Calculated properties

We ran PBEsol ΔSCF on r²SCAN geometries on Zr replacing Ga (Zr_Ga) in β-Ga2O3 (charge +1, on the Ga site with 6 O at 1.94 to 2.07 Å, atom: Ga with 4 O at 1.82 to 1.86 Å, 3.3 Å from the defect) (remark: such values missed their lab check, which had only other elements) and found that its Ga 2p binding energy shift with respect to the corresponding site in the pristine bulk is 0.47 eV and its Ga 2p XPS chemical shift vs. the mean of all gallium sites in the defect-free crystal is 0.54 eV.
We ran r²SCAN ΔSCF on a Ga atom (neighbours O at 1.81, 1.84, 1.85 and 1.90 Å; nearest metal Zn at 2.84 Å) in amorphous In-Ga-Zn oxide (In:Ga:Zn = 1:1:2) (defect-free, quenched sample 3) (remark: not checked against measurements; a learned potential made the glass) and found that its XPS chemical shift ΔE_b of the Ga 2p level relative to its mean in the defect-free film is 0.34 eV.
We ran LAK ΔSCF on r²SCAN geometries on a Ga atom (neighbours O at 1.87, 1.90, 1.94 and 2.04 Å; H at 1.70 Å; nearest metal Ga at 3.04 Å; 1.7 Å from the defect) at an O vacancy holding two H (charge 0; as two H on metals; the missing O was bonded to 2 In and 2 Ga; nearest metals Ga at 1.8 Å, In at 2.1 Å, Ga at 2.4 Å, In at 2.5 Å and In at 3.6 Å) in a-InGaZnO4 (cooling rate 270 K/ps) (remark: not checked against measurements; a learned potential made the glass) and found that its XPS chemical shift ΔE_b of the Ga 2p level relative to its mean in the defect-free film is 0.27 eV.
We ran LAK ΔSCF on r²SCAN geometries on a Ga atom (neighbours O at 1.77, 1.80 and 1.81 Å; nearest metal Ga at 2.83 Å; 2.32 Å from the defect) at an O vacancy (charge +2; the missing O was bonded to 2 Ga and 1 Zn; nearest metals Ga at 2.3 Å, Zn at 2.7 Å, Ga at 3.2 Å, Ga at 3.4 Å and Zn at 3.5 Å) in amorphous In-Ga-Zn oxide (In:Ga:Zn = 1:3:2) (remark: not checked against measurements; a learned potential made the glass; without the cell's charged background, about 0.2 eV higher per unit of positive charge) and found that its XPS chemical shift ΔE_b of the Ga 2p level relative to its mean in the defect-free film is 0.82 eV.
When a Ga atom (with a share of the trapped electrons; neighbours O at 1.88, 1.92 and 2.02 Å; nearest metal Ga at 2.48 Å; 2.39 Å from the defect) at interstitial H (charge -1; as a hydroxyl; nearest metals Ga at 2.4 Å, Ga at 2.4 Å, In at 2.5 Å, In at 2.6 Å and Ga at 3.0 Å) in amorphous In-Ga oxide (In:Ga = 1:5) is calculated with LAK ΔSCF on r²SCAN geometries (remark: not checked against measurements; a learned potential made the glass; metals trap two of the electrons, and in HSE06 such forms are almost never as stable as charge +1; without the cell's charged background, about 0.2 eV higher per unit of positive charge), the XPS chemical shift ΔE_b of the Ga 2p level relative to its mean in the defect-free film is -0.55 eV.
We ran LAK ΔSCF on r²SCAN geometries on a Ga atom (neighbours O at 1.84, 1.85 and 1.85 Å; H at 1.61 Å; nearest metal Ga at 3.02 Å; 1.61 Å from the defect) at an O vacancy holding two H (charge 0; as two H on metals; the missing O was bonded to 2 In and 1 Ga; nearest metals Ga at 1.9 Å, In at 2.1 Å, In at 2.2 Å, Ga at 3.6 Å and In at 3.7 Å) in a-In-Ga-O (cation ratio In:Ga = 1:1) (remark: not checked against measurements; a learned potential made the glass) and found that its XPS chemical shift ΔE_b of the Ga 2p level relative to its mean in the defect-free film is -0.01 eV.
When a Ga atom (with a share of the trapped electrons; neighbours O at 1.87, 1.87 and 1.90 Å; nearest metal Ga at 2.58 Å; 1.6 Å from the defect) at an O vacancy (charge 0; the missing O was bonded to 1 In and 2 Ga; nearest metals Ga at 1.6 Å, Ga at 1.9 Å, In at 2.0 Å, Ga at 3.2 Å and In at 3.2 Å) in a-In-Ga-O (cation ratio In:Ga = 3:1) is calculated with HSE06 ΔSCF on r²SCAN geometries (remark: not checked against measurements; a learned potential made the glass), the XPS chemical shift ΔE_b of the Ga 2p level relative to its mean in the defect-free film is -0.28 eV.
When a Ga atom (neighbours O at 1.80, 1.81, 1.82 and 1.96 Å; nearest metal Ga at 3.02 Å; 2.63 Å from the defect) at interstitial H (charge +1; as a hydroxyl; nearest metals Zn at 2.4 Å, In at 2.6 Å, Ga at 2.6 Å, In at 2.8 Å and In at 3.1 Å) in amorphous In-Ga-Zn-O (In:Ga:Zn = 5:1:3) is calculated with LAK ΔSCF on r²SCAN geometries (remark: not checked against measurements; a learned potential made the glass; without the cell's charged background, about 0.2 eV higher per unit of positive charge), the XPS chemical shift ΔE_b of the Ga 2p level relative to its mean in the defect-free film is 0.10 eV.